First-principles data

We ran DD-PBE0 on GaAlB₂N₄ in Amm2, #38 ((001)-plane biaxial strain: -0.8%) and found that its calculated smallest direct gap is 4.840 eV.
We ran r2SCAN+D3(BJ) on BiSbOS₂ in P4/nmm, #129 ((001)-plane biaxial strain: +1.5%) and found that its calculated smallest direct gap is 0.401 eV.
When lonsdaleite germanium is calculated with HSE06, the calculated smallest direct gap is 0.447 eV.
When Sr2AlAsO6 in Fm-3m is calculated with DD-r2SCANH, the calculated smallest direct gap is 4.570 eV.